According to PET-OMat-S+D3(BJ) (machine-learned potential), chalcostibite CuSbS2 [Pnma] (-2.4% biaxial strain in the (100) plane) has a strain energy of 9.829 meV atom⁻¹ and a mean in-plane normal stress in the tension-positive convention of -3.401 GPa.
At the SevenNet-l3i5 (machine-learned potential) level, Zn₂CdMgS₄ [No. 160] (-3.6% uniaxial strain along [11-20]) shows a strain energy of 5.736 meV atom⁻¹ and a uniaxial normal stress (compression negative) of -2.299 GPa.
According to r2SCAN+rVV10, AlInScN₃ [No. 156] (+2% biaxial strain in the (0001) plane) has a strain energy of 13.17 meV atom⁻¹ and a mean in-plane normal stress in the tension-positive convention of 9.653 GPa.
According to DFT (PBEsol), rock-salt HfN (+5.4% shear strain between [110] and [001]) (remark: doubtful) has a strain energy of 11.51 meV atom⁻¹.
According to r2SCAN+rVV10, AuAgS [No. 11] (-1% biaxial strain in the (100) plane) has a strain energy of 1.028 meV atom⁻¹ and a mean in-plane normal stress in the tension-positive convention of -0.735 GPa.
At the GFN1-xTB (tight binding) level, ZnBe₃SeTe₃ [No. 6] (+1% biaxial strain in the (100) plane) shows a strain energy of 2.355 meV atom⁻¹ and a mean in-plane normal stress in the tension-positive convention of 1.686 GPa.
According to r2SCAN+rVV10, coloradoite (HgTe) (+1% uniaxial strain along [111]) has a strain energy of 0.534 meV atom⁻¹ and a uniaxial normal stress (compression negative) of 0.508 GPa.
According to AM05, Ga₂Te₅ [No. 87] (+2.4% uniaxial strain along [001]) has a strain energy of 2.991 meV atom⁻¹ and a uniaxial normal stress (compression negative) of 1.306 GPa.
At the PET-OMAD-S+D3(BJ) (machine-learned potential) level, MgSiO₃ [No. 12] (+2.4% biaxial strain in the (001) plane) shows a strain energy of 10.73 meV atom⁻¹ and a mean in-plane normal stress in the tension-positive convention of 6.835 GPa.
According to MACE-MPA-0 (machine-learned potential), Zn₂Au₂Pd [No. 166] (-1.5% biaxial strain in the (0001) plane, other dimensions held) has a strain energy of 6.967 meV atom⁻¹ and a mean in-plane normal stress in the tension-positive convention of -4.860 GPa.
According to Stillinger-Weber (force field), 4H-ZnS [No. 186] (+2.4% biaxial strain in the (0001) plane) has a strain energy of 6.558 meV atom⁻¹ and a mean in-plane normal stress in the tension-positive convention of 2.312 GPa.
According to DFT (r2SCAN), BeZnTe2 [R3m] (+2.4% biaxial strain in the (0001) plane) has a strain energy of 10.27 meV atom⁻¹ and a mean in-plane normal stress in the tension-positive convention of 2.798 GPa.
According to MACE-MPA-0 (machine-learned potential), ZnTeO₄ [No. 13] (+2.4% biaxial strain in the (010) plane) has a strain energy of 9.307 meV atom⁻¹ and a mean in-plane normal stress in the tension-positive convention of 5.181 GPa.
At the optB88-vdW level, half-Heusler CoTiSb (-3% uniaxial strain along [110]) shows a strain energy of 8.829 meV atom⁻¹ and a uniaxial normal stress (compression negative) of -5.487 GPa.
According to DFT (PBEsol), Mg₄KSb₃ [No. 166] (+3% biaxial strain in the (0001) plane) has a strain energy of 12.90 meV atom⁻¹ and a mean in-plane normal stress in the tension-positive convention of 2.185 GPa.
According to PET-OMat-S (machine-learned potential), Cu₂O [No. 224] (+3% uniaxial strain along [110], other dimensions held) has a strain energy of 3.908 meV atom⁻¹ and a uniaxial normal stress (compression negative) of 3.364 GPa.
According to DFT (PBEsol), GaNbF₆ [No. 149] (+0.8% biaxial strain in the (0001) plane) has a strain energy of 0.055 meV atom⁻¹ and a mean in-plane normal stress in the tension-positive convention of 0.056 GPa.
At the non-SCC DFTB (tight binding) level, rutile-type SiO₂ (-3% uniaxial strain along [100]) shows a strain energy of 6.619 meV atom⁻¹ and a uniaxial normal stress (compression negative) of -9.460 GPa.
According to r2SCAN+D3(BJ)-ATM, MgB₂C₂ [No. 58] (+5.4% shear strain between [010] and [001]) has a strain energy of 5.751 meV atom⁻¹ and a shear stress of 3.736 GPa.
At the DFT (r2SCAN) level, Co₄NbTa₃Ge₄ [No. 215] (+1% uniaxial strain along [110], other dimensions held) shows a strain energy of 1.651 meV atom⁻¹ and a uniaxial normal stress (compression negative) of 3.459 GPa.
According to SCAN+rVV10, 2H-SnS₂ (+2.4% shear strain between [0001] and [11-20]) has a strain energy of 0.376 meV atom⁻¹ and a shear stress of 0.181 GPa.
At the r2SCAN+rVV10 level, MgZnIn4O8 [F-43m] (-2.25% uniaxial strain along [111], other dimensions held) shows a strain energy of 5.244 meV atom⁻¹ and a uniaxial normal stress (compression negative) of -5.970 GPa.
At the DFT (r2SCAN) level, CuAu-type GaInAs₂ (+3% uniaxial strain along [001], other dimensions held) shows a strain energy of 6.875 meV atom⁻¹ and a uniaxial normal stress (compression negative) of 2.879 GPa.
At the PET-OMAD-S (machine-learned potential) level, Pt2Mo-type VNi2 [Immm] (-2.4% biaxial strain in the (001) plane) shows a strain energy of 17.91 meV atom⁻¹ and a mean in-plane normal stress in the tension-positive convention of -11.18 GPa.